Calculated properties

Calculations on BaLi4Sb2 (space group R-3m) (+4.5% shear strain between [0001] and [11-20]) with DFT (r2SCAN) yield a 50th-percentile optical transition energy of 3.701 eV, a strain energy per atom of 2.966 meV atom⁻¹ and a tangential stress of 0.868 GPa.
With N12-SX, we obtain for BaHgKSb (space group P4/nmm) a 50th-percentile optical transition energy of 2.381 eV.
Calculations on chalcopyrite As2MgSi (-1.5% (100) biaxial strain) with SCAN yield a 50th-percentile optical transition energy of 4.575 eV, a strain energy per atom of 3.433 meV atom⁻¹ and an average in-plane stress (σ_xx + σ_yy)/2 (tensile > 0) of -1.567 GPa.
Calculations on F6RbTa (space group R-3m) with DFT (PBEsol) yield a 50th-percentile optical transition energy of 12.34 eV.
Calculations on GeP2Zn (space group Fdd2) with DFT (PBEsol) yield a 50th-percentile optical transition energy of 3.889 eV.
Calculations on AgLaPbSe3 (space group P21/m) with vdW-DF2 yield a 50th-percentile optical transition energy of 3.500 eV.
With r²SCAN+D3(BJ), we obtain for 4H-SnS2 (space group P63mc) (at 4 GPa) a 50th-percentile optical transition energy of 5.764 eV.
With HSE06+BSE, we obtain for AlO3Sb (space group R3m) a 50th-percentile optical transition energy of 6.618 eV.
With TASK, we obtain for ST12 Ge (-1.5% (100) biaxial strain) a 50th-percentile optical transition energy of 3.152 eV.
With DFT (PBEsol), we obtain for AlB2Ga2N5 (space group Imm2) (sheared by +5.4% between the [010] and [001] axes) a 50th-percentile optical transition energy of 8.832 eV, a strain energy per atom of 17.21 meV atom⁻¹ and a tangential stress of 11.61 GPa.
With HSE06+BSE, we obtain for O3SbSr (space group C2/m) a 50th-percentile optical transition energy of 5.827 eV.
With DFT (r2SCAN), we obtain for FLaS (space group P4/nmm) a 50th-percentile optical transition energy of 6.802 eV.
Calculations on PbGeP2 (space group I-42d) with DFT (r2SCAN) yield a 50th-percentile optical transition energy of 2.481 eV.
Calculations on Cl3GeH4N (space group R3) with rev-vdW-DF2 (remark: doubtful: it relaxed to a cell whose proportions differ from the given one's by over 8%) yield a 50th-percentile optical transition energy of 6.119 eV.
With r²SCAN+D3(BJ), we obtain for CN6O (space group Pnma) (at a pressure of 2 GPa) a 50th-percentile optical transition energy of 6.723 eV.
With DFT (PBEsol), we obtain for ordered HgBeS1.5Te0.5 (space group Cm) a 50th-percentile optical transition energy of 4.594 eV.
With mBEEF, we obtain for high-pressure clinoenstatite (MgO3Si) (space group C2/c) ((100) biaxial strain, ε_∥ = +2%, ε_⊥ = 0) a 50th-percentile optical transition energy of 13.63 eV.
Calculations on Ga2SeSTe (space group Cc) (+1.5% shear strain between [010] and [001]) with DFT (LDA) yield a 50th-percentile optical transition energy of 4.610 eV.
Calculations on F4O2Rb2Te (space group I4/m) (-2.25% [100] uniaxial strain) with DFT (r2SCAN) yield a 50th-percentile optical transition energy of 12.84 eV.
With DFT (r2SCAN), we obtain for P2SiZn (space group Pna21) a 50th-percentile optical transition energy of 4.836 eV.
Calculations on YAlO2S (space group P4mm) with LAK yield a 50th-percentile optical transition energy of 8.771 eV.
With HSE06+BSE, we obtain for Ca2H2O3 (space group P-3m1) (+1.6% [11-20] uniaxial strain) a 50th-percentile optical transition energy of 8.911 eV.
Calculations on Ba2O5Sc2 (space group Pbam) with DFT (r2SCAN) yield a 50th-percentile optical transition energy of 8.549 eV.
Calculations on FeH6Mg2 (space group Fm-3m) with DFT (LDA) yield a 50th-percentile optical transition energy of 7.303 eV.